Computed values

vdW-DF-cx run on Ba₄C₄BrCl (C2, no. 5) finished: mean atomic volume = 25.8 A^3/atom